[PBEsol on HSE06 geometries] monoclinic hafnium oxide, Cu interstitial defect paired with La replacing Hf, charge +1, spin 1/2, about C1 symmetry, nucleus: Cu with 4 O at 1.91 to 1.92 Å and 2 Hf at 2.56 Å, part of the defect and with the most spin: net spin on the atom (in its Voronoi cell) = 0.503 electrons